DFT results

At the r²SCAN+rVV10 level, hexagonal CsS2Tb [P63/mmc] shows a C11 of 85.0 GPa, a C12 of 28.9 GPa, a C13 of 26.9 GPa, a C33 of 93.1 GPa and a C44 of 26.7 GPa.
At the r²SCAN+rVV10 level, SrAg2SnSe3S [P1] shows a C45 of 2.4 GPa, a C46 of -1.3 GPa and a C56 of 0.8 GPa.
According to r²SCAN, rhombohedral beta-CCuNS has a C11 of 58.1 GPa, a C12 of 32.7 GPa, a C13 of 35.6 GPa, a C33 of 223 GPa, a C44 of 8.0 GPa and a C14 of 1.9 GPa.
At the r²SCAN+rVV10 level, monoclinic C3H6KNO5 [P21/c] shows a C11 of 74.9 GPa, a C12 of 19.3 GPa, a C13 of 16.0 GPa, a C22 of 27.7 GPa, a C23 of 21.4 GPa and a C33 of 35.7 GPa.
According to r²SCAN, tetragonal AgPd2Zn3 [P4/mmm] has a C11 of 176 GPa, a C12 of 104 GPa, a C13 of 130 GPa, a C33 of 136 GPa, a C44 of 73.0 GPa and a C66 of 52.1 GPa.
According to r²SCAN, orthorhombic AlCa2InO5 [Cmc21] has a C11 of 252 GPa, a C12 of 95.0 GPa, a C13 of 31.3 GPa, a C22 of 274 GPa, a C23 of 110 GPa and a C33 of 105 GPa.
According to r²SCAN+rVV10, monoclinic MnPtSe4 [C2/m] has a C44 of 29.6 GPa, a C55 of 17.8 GPa, a C66 of 31.6 GPa, a C15 of -13.0 GPa, a C25 of -10.4 GPa and a C35 of -27.1 GPa.
According to r²SCAN, cubic GdHg [Pm-3m] has a C11 of 88.9 GPa, a C12 of 57.8 GPa and a C44 of 34.9 GPa.
At the r²SCAN+rVV10 level, monoclinic Te6Y5 [C2/m] shows a C46 of 18.1 GPa.
At the r²SCAN level, monoclinic AgBaErS3 [C2/m] shows a C44 of 38.1 GPa, a C55 of 23.9 GPa, a C66 of 28.5 GPa, a C15 of 2.0 GPa, a C25 of -1.5 GPa and a C35 of -2.3 GPa.
At the r²SCAN level, Ti2MnIr2AuGa2 [Pmm2] shows a C11 of 234 GPa, a C12 of 143 GPa, a C13 of 165 GPa, a C22 of 230 GPa, a C23 of 94.0 GPa and a C33 of 196 GPa.
At the r²SCAN level, Ni2Ga3 [P-3m1] shows a C11 of 238 GPa, a C12 of 97.0 GPa, a C13 of 78.8 GPa, a C33 of 317 GPa, a C44 of 70.6 GPa and a C14 of -4.7 GPa.
At the r²SCAN level, monoclinic La2O6TiZn [P21/c] shows a C46 of -2.6 GPa.
According to r²SCAN, BaCaSi2 [Pmc21] has a C44 of 18.1 GPa, a C55 of 39.5 GPa and a C66 of 27.6 GPa.
According to r²SCAN, tetragonal Bi2ClGdO4 [P4/mmm] has a C11 of 175 GPa, a C12 of 91.9 GPa, a C13 of 31.3 GPa, a C33 of 89.1 GPa, a C44 of 20.7 GPa and a C66 of 86.1 GPa.
According to r²SCAN, orthorhombic BeCs2F4 [Pnma] has a C44 of 13.6 GPa, a C55 of 15.1 GPa and a C66 of 14.3 GPa.
At the r²SCAN level, monoclinic Ag2F5Pd [C2/c] shows a C44 of 15.4 GPa, a C55 of 21.1 GPa, a C66 of 7.4 GPa, a C15 of -2.9 GPa, a C25 of -14.0 GPa and a C35 of -22.6 GPa.
According to r²SCAN+U, trigonal F6LiMnV [P321] has a C11 of 123 GPa, a C12 of 59.1 GPa, a C13 of 68.5 GPa, a C33 of 120 GPa, a C44 of 50.6 GPa and a C14 of -6.1 GPa.
At the r²SCAN+rVV10 level, monoclinic LaSb3Te6 [P21/m] shows a C46 of 4.3 GPa.
According to r²SCAN, orthorhombic Pd6Sc5Zn [Immm] has a C11 of 181 GPa, a C12 of 101 GPa, a C13 of 85.9 GPa, a C22 of 153 GPa, a C23 of 107 GPa and a C33 of 178 GPa.
According to r²SCAN+rVV10, TeO3 [C2/m] has a C46 of -3.5 GPa.
According to r²SCAN, orthorhombic Ir2Mg5Sr [Immm] has a C11 of 95.9 GPa, a C12 of 39.7 GPa, a C13 of 27.2 GPa, a C22 of 122 GPa, a C23 of 30.0 GPa and a C33 of 82.7 GPa.
According to r²SCAN+rVV10, Li2IrCl6 [R-3] has a C11 of 50.3 GPa, a C12 of 15.7 GPa, a C13 of 7.0 GPa, a C33 of 28.6 GPa, a C44 of 6.9 GPa and a C14 of -0.4 GPa.
At the r²SCAN level, Y2MnFeGe2C [Cm] shows a C44 of 88.2 GPa, a C55 of 63.3 GPa, a C66 of 60.9 GPa, a C15 of 7.8 GPa, a C25 of 7.9 GPa and a C35 of -21.6 GPa.
At the r²SCAN level, tetragonal Ni2SnY2 [P4/mbm] shows a C11 of 137 GPa, a C12 of 65.7 GPa, a C13 of 75.8 GPa, a C33 of 116 GPa, a C44 of 47.0 GPa and a C66 of 42.4 GPa.
According to r²SCAN, orthorhombic CuNaS3Zr [Cmcm] has a C44 of 1.4 GPa, a C55 of 38.0 GPa and a C66 of 19.0 GPa.
At the r²SCAN level, tetragonal ordered Ti3In0.75Al0.25 [P4/mmm] shows a C11 of 107 GPa, a C12 of 94.9 GPa, a C13 of 91.3 GPa, a C33 of 111 GPa, a C44 of 87.4 GPa and a C66 of 80.3 GPa.
At the r²SCAN+rVV10 level, triclinic C8H16CuN8Ni [P-1] shows a C45 of 1.5 GPa, a C46 of -0.2 GPa and a C56 of -1.3 GPa.
At the r²SCAN+rVV10 level, Ca3Mg2Sb4 [C2/m] shows a C11 of 70.6 GPa, a C12 of 20.2 GPa, a C13 of 19.6 GPa, a C22 of 75.7 GPa, a C23 of 33.5 GPa and a C33 of 69.0 GPa.
According to r²SCAN, tetragonal CuGa5Mg4 [I4] has a C16 of 8.0 GPa.
At the r²SCAN level, triclinic K3Mo2NpO10 [P-1] shows a C11 of 58.5 GPa, a C12 of 16.3 GPa, a C13 of 19.7 GPa, a C22 of 49.6 GPa, a C23 of 16.8 GPa and a C33 of 67.3 GPa.
At the r²SCAN+rVV10 level, monoclinic C9H7BrN2O4 [P21] shows a C44 of 4.2 GPa, a C55 of 8.7 GPa, a C66 of 5.7 GPa, a C15 of -1.5 GPa, a C25 of 4.0 GPa and a C35 of 4.0 GPa.